First-principles data

Compound & Space group & Method & Result \\
\hline
Ta2Pt2GaAl intermetallic & P-4m2 & HSE06 with spin-orbit coupling & HSE06 band-gap energy (SOC included) 1.23 eV; spin splitting at the top of the valence band with the HSE06 hybrid functional 394 meV; HSE06 spin splitting at the conduction band minimum 4 meV; HSE06 conduction-band-edge Rashba constant 0.22 eV Å; single-axis share of the spin texture at the conduction band minimum in HSE06 50 %; overall weight of one spin axis in the CB-edge spin texture with the HSE06 hybrid functional 50 % \\
rubidium sodium chromium oxide RbNaCrO4 & Cmcm & r²SCAN+rVV10 & cell volume per atom 16.0 Å3/atom \\
rubidium silver telluride RbAg3Te2 & C2/m & DD-r²SCANH with spin-orbit coupling & calculated band gap Eg 1.12 eV \\
Ba2MgCl6 & Fm-3m & DFT (LDA) & absorption length at 30.4 nm (TDDFT) 96.1 nm; absorption length at 58.4 nm (TDDFT) 7.1 nm; 30.4 nm reflectivity calculated with time-dependent DFT 0.56 %; 58.4 nm reflectivity calculated with time-dependent DFT 17.7 %; attenuation length at λ = 30.4 nm normalized to its value at λ = 58.4 nm 13.5 \\